First-principles data

## K6Mn3Br14 (P3)
r²SCAN+rVV10 results
remark: the magnetic order is undecided
magnetic moment: 0.57 μB per atom

## Na2CN2 (C2/m)
r²SCAN results
lattice thermal conductivity along a at 300 K by the Boltzmann equation in r2SCAN: 5.41 W/(m K)
lattice thermal conductivity along b at 300 K by the Boltzmann equation in r2SCAN: 5.64 W/(m K)
lattice thermal conductivity along c at 300 K by the Boltzmann equation in r2SCAN: 4.44 W/(m K)
free path beyond which half of the heat is carried at 300 K by the Boltzmann equation in r2SCAN: 7.0 nm
mean lattice thermal conductivity with one isotope of each element at 300 K by the Boltzmann equation in r2SCAN: 5.36 W/(m K)
share of the heat-carrying phonons' scattering that is by four-phonon collisions at 300 K by the Boltzmann equation in r2SCAN: 33.4 %

## ScOsB2 (Pnma)
r²SCAN results
volume: 11.3 Å³ per atom

## ThTa2O7 (C2/m)
r²SCAN with the gap of HSE06, with independent particles results
film's extinction coefficient k at 532 nm: 0.00
film's refractive index n at 532 nm: 2.20

## chalcopyrite CuAlSe2
r²SCAN results
electronic permittivity by r2SCAN: 6.86
expt.: electronic permittivity 6.3 (chalcopyrite, from refractive index squared)

## stishovite (SiO2), (100) slab
r²SCAN results
ionization energy: 8.93 eV
expt.: SiO2 (amorphous): ionisation energy 9.4 eV

## Zr7N8 (C2/m)
r²SCAN+rVV10 results
calculated band gap: 0.00 eV

## Ag2CdSiS4 (I-42m)
r²SCAN results
electronic permittivity by r2SCAN: 5.90